DFT results

Crystal	Case	Theory	Remark	Result
gaseous TaF2Cl3	name: trichlorodifluorotantalum	ωB97X-D3(BJ)	-	Hirshfeld charge on Ta 0.74 e; Hirshfeld charge on each F atom -0.22 e; Hirshfeld charge on each Cl atom -0.10 e
RuO4 adsorbed on diamond(100)-(2×1) with one H on each dimer atom	coverage 0.99 per nm², intact	r2SCAN+rVV10	the gap nearly closes, so it's sensitive to the cell and method	net Bader charge of the adsorbate -0.22 e; E_vac(after adsorption) − E_vac(before adsorption) 0.91 eV
*SiHOCH(CH2N(CH3)2)(CH3) → *dmap + *SiH step on copper (111)	dmap: 1-dimethylamino-2-propoxide	optB88-vdW//rev-vdW-DF2	the same calculation in rev-vdW-DF2 missed its lab check	activation energy (Ea) relative to the adsorbed reactant state 1.18 eV
Al(CH3)Cp adsorbed on Al-terminated θ-CuAl2(001)	-	rev-vdW-DF2	a bond is so stretched that an adsorbate may be little more than its pieces	adsorption-induced work function shift Δφ for a surface area of 1.46 nm² per adsorbate -0.08 eV; top harmonic vibrational frequency of the adsorbed species 3093 cm^-1
180° polarization domain wall on the (100) plane of orthorhombic HfO2 (space group No. 29, Pca2_1)	with the tetragonal pattern kept and the polar layers shifted by half a cell, strained across the polar axis by 0% along a and +1.5% along b	r2SCAN+rVV10	-	Hf mean bond length (domain interior) 2.150 Å; average hafnium bond length at the domain wall 2.157 Å; ⟨d(Hf)⟩, saddle point of wall motion 2.143 Å
otherwise clean Si(001)-2×1 with one Ge atom in the nearest like top site not bonded to the site	reaction SiH3* → SiH2* + H* (decomposition of an adsorbed fragment; the group's H moves to a surface Si atom that is three or more bonds from its site, and its Si atom bonds to a surface Ge atom that is two bonds from its site) at the two atoms of one dimer (Si-SiH3 and Si-H), 2.36 nm² cell	transition-state theory on HSE06-D3(BJ)//r2SCAN+rVV10	r2SCAN+rVV10 missed its lab check on barriers; a spin crossing wasn't calculated; a structure isn't fully relaxed	base-10 logarithm of the barrier-crossing rate constant in s⁻¹ at 400 °C 5.5; base-10 logarithm of the barrier-crossing rate constant in s⁻¹ at 600 °C 7.2; base-10 logarithm of the barrier-crossing rate constant in s⁻¹ at 800 °C 8.2; base-10 logarithm of the barrier-crossing rate constant in s⁻¹ at 1000 °C 8.9
one Pt atom on free-standing graphene with a single C vacancy, at 4% biaxial tension	where it lands	r2SCAN+rVV10	this method missed its lab check	atom-to-midplane distance of the sheet 0.96 Å
a-InGaZnO4 (low density, 5.24 g/cc)	Zn atom (neighbours O at 1.85, 1.92, 2.02 and 2.19 Å; nearest metal Zn at 2.76 Å; 2.3 Å from the defect) at an O vacancy (charge +2; the missing O was bonded to 2 In and 2 Zn; nearest metals In at 2.0 Å, Zn at 2.2 Å, Zn at 2.3 Å, Ga at 3.4 Å and Ga at 3.8 Å)	r²SCAN	such values missed their lab check; a learned potential made the glass; includes a lasting rearrangement of the glass; the sign means little, as η is near 1	C_Q(⁶⁷Zn) -31.3 MHz; ηQ 0.93
NH3 adsorbed on Co(0001), with a full layer of H in fcc hollows	coverage 1.19 per nm², intact	r2SCAN+rVV10	-	net Bader charge of the adsorbate 0.10 e; ΔΦ_ads -1.10 eV; absolute Hirshfeld spin moment of the adsorbate 0.03 μ_B
bare (111) face of rhodium	reaction aniline → C6H6N* + H* (by C-H scission), 0.99 nm² cell	optB88-vdW//r2SCAN+rVV10	not checked against measurements; its electronic state is in doubt; r2SCAN+rVV10's magnetism here may be an artefact	energy of the adsorbed products relative to the separated reactants -1.77 eV
OH-terminated amorphous Al2O3 (7.2 OH nm⁻²)	dicarbonyl(cyclopentadienyl)(ethyl)ruthenium adsorbed, 1.11 nm² cell	r2SCAN+rVV10	includes a surface proton's move; one patch of a glass that a learned potential made; the slab has a lower form	supercell dipole moment change due to adsorption, positive when the positive end points to the vacuum 0.58 e Å; adsorption-energy ZPE correction 0.04 eV; molar entropy of adsorption (harmonic) at 250 °C and 1 bar -202 J/(mol K)
the gas-phase reaction SeMe2 + NH3 → SeMe(NH2) + CH4	-	ωB97M-V	not checked against measurements; the program warned about an electronic state; the barrier from the reactants' complex may be much higher	single-step enthalpy barrier at 298 K from separated reactants 366.7 kJ mol⁻¹; one-step Gibbs activation energy at 298 K and 1 bar with respect to the free reactants 407 kJ mol⁻¹; one-step Gibbs activation energy at 500 K and 1 bar with respect to the free reactants 435 kJ mol⁻¹; one-step Gibbs activation energy at 700 K and 1 bar with respect to the free reactants 461 kJ mol⁻¹; entropy change from separated reactants to the transition state of one step (298 K, 1 bar) -135 J/(mol K)